[PBEsol] trigonal MgCd5Se6 (space group P3m1, #156), neutral Cd monovacancy (V_{Cd}) (site 1 of 5), 48-atom host supercell (remark: doubtful: the moment doesn't fit the electron count, so bands are partly filled on this k-mesh): net magnetic moment of the simulation cell (spin only) = 1.296 μB, largest atomic spin magnetic moment = 0.155 μB
[PBE] trigonal W2Mo2S7Te (space group P3m1, #156), neutral Mo monovacancy (V_{Mo}) (next to 3 S and 3 Te), 36-atom host supercell: net magnetic moment of the simulation cell (spin only) = 0.080 μB, largest atomic spin magnetic moment = 0.019 μB
[WC] Sn2GeSiO8 (space group Cmmm), neutral Sn vacancy, 24-atom cell (remark: doubtful: the moment doesn't fit the electron count, so bands are partly filled on this k-mesh): net magnetic moment of the simulation cell (spin only) = 1.023 μB, largest atomic spin magnetic moment = 0.306 μB
[HSE06] trigonal ScGe2SbTe5 (space group P3m1, #156), Al atom occupying a Ge lattice site (Al_{Ge}) (site 1 of 2), substituted fraction x = 1/8 (remark: doubtful): net magnetic moment of the simulation cell (spin only) = 1 μB